Computed values

formula & system & functional & remark & log10(k_rev/s⁻¹) at 300 °C, per site at unit coverages \\
\hline
H2* splitting into 2 H* on Rh(211) precovered with 2.2 hfac per nm² & 1.78 nm² cell, hfac: hexafluoroacetylacetonate & harmonic transition-state theory on r²SCAN+rVV10//rev-vdW-DF2 & the same calculation in rev-vdW-DF2 missed its lab check on clean surfaces' barriers; the layer rearranges into a lower form than its reference; the search may have missed a lower arrangement of the layer; the slab's lower magnetic state isn't used & 7.7 \\
reaction SiH4* → SiH3* + H* on Si-terminated IrSi(011) (axes b < a < c) precovered with 4.4 PF3 per nm² & 1.57 nm² cell & harmonic transition-state theory on rev-vdW-DF2 & this method missed its lab check on clean surfaces' barriers; an adsorbed state may be short-lived; the saddle is mainly another motion than the bond's breaking & 6.5 \\